Simulation summary

kesterite CZTSe, W$_{Sn}$ defect, substitution level 1/5 by SCAN+rVV10 → calculated HOMO-LUMO gap 0.026 eV